First-principles data

Formula	Space group	Method	Remark	ΔH_mix relative to Ba2TiSnO6 (P4/mmm) and Sr2TiSnO6 (P4/mmm) [meV atom⁻¹]
BaSrTiSnO6	Pmmm	PBE	doubtful: the cell and its end members may not have kept one structure	2.107